Calculated properties

When an O atom (neighbours Zn at 1.96 Å (which has 4 O), Zn at 1.99 Å (5 O), Zn at 2.07 Å (4 O), In at 2.18 Å (5 O)) in amorphous phase of In-Ga-Zn-O with 5:1:6 cation stoichiometry (defect-free, quenched sample 4) is calculated with r2SCAN ΔSCF (remark: not checked against measurements; a learned potential made the glass), the O 1s binding energy relative to the average for oxygen in the defect-free film is -0.03 eV.
When an O atom (bonded to H and C) of intact adsorbed acetic acid on pristine α-Al$_{2}$O$_{3}$(0001) (coverage 0.73 per nm²) is calculated with HSE06 ΔSCF on r2SCAN+rVV10 geometries (remark: not checked against measurements; at best metastable, as a reacted form is lower; less sure, as electrons probably drifted into a level that the hole pulls down), the ΔE$_{B}$(O 1s) referenced to gas-phase AcOH (O bonded to H and C) is 0.94 eV.
When an O atom (bonded to C, and to Mo of the surface) of intact adsorbed tricarbonyl(1,3-cyclohexadiene)ruthenium on Mo(110), with half a layer of O in threefold hollows (2×1) (coverage 0.89 per nm²) is calculated with RPBE ΔSCF on r2SCAN+rVV10 geometries (remark: not checked against measurements; at best metastable, as a reacted form is lower), the core-level O 1s binding-energy shift (relative to O bonded to C in gaseous Ru(chd)(CO)3, after adding the adsorbate-free surface's work function) is -2.83 eV.
We ran PBEsol ΔSCF on HSE06 geometries on an O atom (bonded to 1 Zn at 2.05 Å and 3 In at 2.05 to 2.13 Å; 3.8 Å into the amorphous In3GaZn2O8 from the interface) in a stack of amorphous In$_{3}$GaZn$_{2}$O$_{8}$ with an amorphous HfO$_{2}$ overlayer (remark: atoms' shifts narrowly missed their lab check; one small model of the interface) and found that its O 1s chemical shift from the average binding energy in the bulk-like region of the amorphous In$_{3}$GaZn$_{2}$O$_{8}$ is -0.42 eV, its initial-state (IS) term of the O 1s core-level shift (CLS) with the mean line inside the amorphous In$_{3}$GaZn$_{2}$O$_{8}$ taken as zero is -0.40 eV and its electronic relaxation contribution to the O 1s BE shift from the average over interior oxygen atoms of the amorphous In$_{3}$GaZn$_{2}$O$_{8}$ is -0.02 eV.
We ran LAK ΔSCF on r2SCAN geometries on an O atom (neighbours In at 2.10 Å (which has 5 O), In at 2.14 Å (6 O), In at 2.15 Å (6 O); 2.76 Å from the defect) at an O vacancy holding one H (charge +1; as H on metal; the missing O was bonded to 2 In and 1 Ga; nearest metals Ga at 1.9 Å, In at 2.0 Å, In at 2.4 Å, Ga at 3.3 Å and Zn at 3.4 Å) in a-InGaZnO$_{4}$ model prepared by cooling at 3 K/ps (remark: not checked against measurements; a learned potential made the glass; without the cell's charged background, about 0.2 eV higher per unit of positive charge) and found that its O 1s binding energy relative to the average for oxygen in the defect-free film is -0.43 eV.
We ran r2SCAN ΔSCF on an O atom (neighbours Zn at 2.02 Å (which has 4 O), In at 2.18 Å (6 O), In at 2.19 Å (5 O), In at 2.23 Å (6 O); 2.67 Å from the defect) at interstitial H (charge -1; as H on metal; nearest metals Zn at 1.7 Å, Zn at 1.8 Å, In at 2.2 Å, Zn at 3.3 Å and Zn at 3.3 Å) in amorphous In-Zn oxide (In:Zn = 1:1) (remark: not checked against measurements; a learned potential made the glass; usually not the lowest form at this charge; includes a lasting rearrangement of the glass; without the cell's charged background, about 0.2 eV higher per unit of positive charge) and found that its O 1s binding energy relative to the average for oxygen in the defect-free film is -0.53 eV.
When an O atom (neighbours Ga at 1.86 Å (which has 4 O), Ga at 1.88 Å (4 O), Ga at 1.96 Å (3 O); 2.9 Å from the defect) at an O vacancy (charge 0; the missing O was bonded to 3 Ga; nearest metals Ga at 1.4 Å, Ga at 1.5 Å, Ga at 2.3 Å, Ga at 2.7 Å and Ga at 3.4 Å) in a-InGaO (In:Ga = 1:5) is calculated with r2SCAN ΔSCF (remark: not checked against measurements; a learned potential made the glass; includes a lasting rearrangement of the glass), the O 1s binding energy relative to the average for oxygen in the defect-free film is 0.65 eV.
We ran HSE06 ΔSCF on r2SCAN+rVV10 geometries on an O atom (in OH; bonded to H, and to Zr of the surface; accepting an H bond from O) of reacted H2O (split into OH (on Zr) and H (on O)) on bare ($\bar{1}$11) surface of monoclinic ZrO$_{2}$ (coverage 0.75 per nm²) (remark: not checked against measurements; other products may be lower) and found that its E$_{B}$(O 1s) − E$_{B}$(O 1s of O bonded to 2 H in gas-phase H$_{2}$O) is -4.06 eV.
We ran r2SCAN ΔSCF on HSE06 geometries on an O atom (bonded to 2 Si at 1.63 to 1.64 Å with an angle of 133°; 5.0 Å into the amorphous SiO2 from the interface at the Si face (0001) of 4H-SiC) in a stack of SiO$_{2}$/4H-SiC (polar faces, model 4) (remark: atoms' shifts narrowly missed their lab check; one small model of the interface) and found that its O 1s chemical shift from the average binding energy in the bulk-like region of the amorphous SiO$_{2}$ is -0.10 eV.
When an O atom (bonded to 1 Al at 1.81 Å, 1 Ga at 1.89 Å and 1 Zn at 1.95 Å; 3.0 Å from the defect's centre; 0.2 Å into the amorphous InGa3Zn2O8 from the interface) at interstitial H (charge +1; 0.7 Å into the amorphous InGa3Zn2O8 from the interface) in a stack of amorphous Al2O3 on amorphous InGa3Zn2O8 is calculated with PBEsol ΔSCF on HSE06 geometries (remark: atoms' shifts narrowly missed their lab check; one small model of the interface; includes a wider rearrangement of the stack), the O 1s core-level shift (CLS) referenced to the same atom in the defect-free cell is 1.48 eV, the initial-state contribution to the O 1s core-level shift relative to the same atom without the defect is 1.56 eV and the final-state component of the O 1s CLS vs. the same atom in the defect-free cell is -0.08 eV.
We ran r2SCAN ΔSCF on r2SCAN+rVV10 geometries on an O atom (in CH3O3S; bonded to S; accepting an H bond from O) of the adsorbed product of the step OH* + MeSO3H → O3SMe* + H2O on hydroxyl-covered monoclinic HfO$_{2}$($\bar{1}$11) with OH densities of 2.3 nm⁻² (terminal) and 2.3 nm⁻² (bridging) (coverage 0.76 per nm²) (remark: not checked against measurements; the product may have lower forms) and found that its O 1s binding energy shift relative to O bonded to S in gas-phase methanesulfonic acid is -1.09 eV, its initial-state part of the O 1s shift (relative to O bonded to S in gaseous MeSO3H) is 0.37 eV and its final-state (screening) part of the O 1s shift (relative to O bonded to S in gaseous MeSO3H) is -1.46 eV.
We ran LAK ΔSCF on r2SCAN geometries on an O atom (neighbours Ga at 1.80 Å (which has 4 O), Zn at 1.90 Å (3 O), Zn at 1.93 Å (4 O); 2.47 Å from the defect) at interstitial H (charge -1; as H on metal; nearest metals Zn at 1.6 Å, Zn at 1.7 Å, Zn at 2.4 Å, Zn at 2.8 Å and Ga at 3.5 Å) in a-GaZnO (Ga:Zn = 2:1) (remark: not checked against measurements; a learned potential made the glass; usually not the lowest form at this charge; includes a lasting rearrangement of the glass; without the cell's charged background, about 0.2 eV higher per unit of positive charge) and found that its O 1s binding energy relative to the average for oxygen in the defect-free film is -0.41 eV.
We ran HSE06 ΔSCF on an O atom (bonded to 2 Si at 1.62 to 1.71 Å with an angle of 148°; 1.7 Å from the defect's centre; at the Si/SiO2 interface at the channel's lower face) at a Si dangling bond (backed by two Si and one O) (charge -1; at the Si/SiO2 interface at the channel's lower face) in a stack of HfO2/nitrided SiO2 on Si(001) (remark: atoms' shifts narrowly missed their lab check; one small model of the interface) and found that its O 1s core-level shift (CLS) referenced to the same atom in the defect-free cell is -1.10 eV.
We ran HSE06 ΔSCF on r2SCAN geometries on Sn on Si's site next to a vacancy of O in α-quartz SiO2 (P3221) (charge +2, atom: O with 3 Si at 1.77 to 1.84 Å, 1.8 Å from the defect) (remark: such values missed their lab check; an unsure alignment) and found that its change in oxygen 1s binding energy from its perfect-crystal value is 3.44 eV.
When an O atom (neighbours Zn at 1.88 Å (which has 4 O), Zn at 1.97 Å (5 O), Zn at 2.01 Å (4 O), Ga at 2.15 Å (5 O); 3.74 Å from the defect) at interstitial H (charge -1; as H on metal; nearest metals Zn at 1.6 Å, Zn at 1.7 Å, Zn at 2.7 Å, Zn at 3.0 Å and Zn at 3.0 Å) in amorphous In-Ga-Zn oxide (In:Ga:Zn = 1:3:6) is calculated with LAK ΔSCF on r2SCAN geometries (remark: not checked against measurements; a learned potential made the glass; usually not the lowest form at this charge; without the cell's charged background, about 0.2 eV higher per unit of positive charge), the O 1s binding energy relative to the average for oxygen in the defect-free film is -0.57 eV.
When an O atom (of a hydroxyl; neighbours Ga at 1.89 Å (which has 4 O), Ga at 2.05 Å (5 O); H at 1.008 Å; 1.01 Å from the defect) at interstitial H (charge -1; as a hydroxyl; nearest metals Ga at 2.3 Å, Ga at 2.5 Å, Ga at 2.6 Å, Zn at 3.1 Å and Zn at 3.1 Å) in a-GaZnO (Ga:Zn = 1:2) is calculated with LAK ΔSCF on r2SCAN geometries (remark: a learned potential made the glass; metals trap two of the electrons, and in HSE06 such forms are almost never as stable as charge +1; without the cell's charged background, about 0.2 eV higher per unit of positive charge), the O 1s binding energy relative to the average for oxygen in the defect-free film is 1.41 eV.
We ran r2SCAN ΔSCF on HSE06 geometries on an O atom (bonded to 2 Si at 1.62 to 1.63 Å with an angle of 143°; 5.2 Å from the defect's centre; 4.5 Å into the amorphous SiO2 from the interface) at an O vacancy (charge 0; 4.6 Å into the amorphous SiO2 from the interface) in a stack of orthorhombic Hf$_{0.5}$Zr$_{0.5}$O$_{2}$(100) film on an amorphous SiO$_{2}$ substrate (remark: atoms' shifts narrowly missed their lab check; one small model of the interface; the alloy is an ordered stand-in) and found that its O 1s core-level shift (CLS) referenced to the same atom in the defect-free cell is -0.03 eV.
When an O atom (bonded to 2 Si at 1.61 to 1.63 Å with an angle of 131°; 1.1 Å into the amorphous SiO2 from the interface) in a stack of SiO$_{2}$ on (001) germanium is calculated with HSE06 ΔSCF (remark: atoms' shifts narrowly missed their lab check; one small model of the interface), the O 1s chemical shift from the average binding energy in the bulk-like region of the amorphous SiO$_{2}$ is -0.53 eV.
When an O atom (neighbours Zn at 1.90 Å (which has 4 O), Zn at 1.93 Å (4 O), In at 2.14 Å (5 O)) in amorphous phase of In-Ga-Zn-O with 1:1:2 cation stoichiometry (defect-free, quenched sample 5) is calculated with r2SCAN ΔSCF (remark: not checked against measurements; a learned potential made the glass), the O 1s binding energy relative to the average for oxygen in the defect-free film is -0.95 eV.
When an O atom (neighbours Zn at 1.91 Å (which has 4 O), In at 2.03 Å (4 O), In at 2.12 Å (5 O)) in amorphous phase of In-Ga-Zn-O with 3:1:2 cation stoichiometry (defect-free, quenched sample 3) is calculated with HSE06 ΔSCF on r2SCAN geometries (remark: not checked against measurements; a learned potential made the glass), the O 1s binding energy relative to the average for oxygen in the defect-free film is -0.03 eV.
We ran r2SCAN ΔSCF on an O atom (neighbours Ga at 1.81 Å (which has 4 O), In at 2.10 Å (6 O), In at 2.11 Å (6 O); 3.83 Å from the defect) at an O vacancy (charge +2; the missing O was bonded to 1 In and 2 Ga; nearest metals Ga at 1.8 Å, Ga at 2.2 Å, In at 2.7 Å, Ga at 3.5 Å and Ga at 3.5 Å) in a-InGaO (In:Ga = 1:2) (remark: not checked against measurements; a learned potential made the glass; includes a lasting rearrangement of the glass; without the cell's charged background, about 0.2 eV higher per unit of positive charge) and found that its O 1s binding energy relative to the average for oxygen in the defect-free film is -0.50 eV.
When an O atom (in CO; bonded to C) of reacted COS (split into CO (on Rh) and S (on Rh)) on bare (111)-oriented rhodium surface (coverage 1.01 per nm²) is calculated with RPBE ΔSCF on r2SCAN+rVV10 geometries (remark: not checked against measurements; other products may be lower), the O 1s binding energy shift relative to O bonded to C in gas-phase COS (work function of the adsorbate-free surface added) is -4.96 eV.
When an O atom (bonded to 1 H at 0.97 Å, 1 Ga at 2.04 Å and 1 Hf at 2.27 Å; bonded to the added H; 0.4 Å into the amorphous InGaZnO4 from the interface) at interstitial H (charge +1; 0.5 Å into the amorphous HfO2 from the interface) in a stack of amorphous HfO2 on amorphous InGaZnO4 is calculated with HSE06 ΔSCF (remark: atoms' shifts narrowly missed their lab check; one small model of the interface), the O 1s core-level shift (CLS) referenced to the same atom in the defect-free cell is 2.52 eV.
We ran r2SCAN ΔSCF on O at an interstitial site in zincblende gallium monoarsenide (charge 0, atom: O with 1 As at 1.76 Å and 1 Ga at 1.83 Å, part of the defect) (remark: such values missed their lab check; one k-point can split like atoms by about 0.3 eV) and found that its O 1s binding energy minus that of oxygen substituting for arsenic in charge state +1 is -1.02 eV, its O 1s initial-state CLS vs. O_As (q = +1) is -1.49 eV and its final-state contribution to the O 1s core-level shift relative to O on the As site in charge state +1 is 0.47 eV.